DFT results

r2SCAN meta-GGA gives a (100) slab of As2MgO7Sr (P2_1/c) a surface energy per unit area of 0.76 J m⁻².

r2SCAN meta-GGA gives baddeleyite (zirconium(IV) oxide) a formation enthalpy of -3.74 eV per atom. Experiment gives ZrO2 (P21/c) a formation enthalpy of -1080 kJ/mol (monoclinic, 298 K).

r2SCAN meta-GGA predicts that Ba4AgAuO6 (Cmcm) (remark: without LO-TO splitting) has a maximum zone-center phonon frequency (no LO-TO splitting) of 584 cm-1.

HSE06 hybrid DFT gives IrPSe (P2_13) a calculated smallest direct gap of 2.73 eV.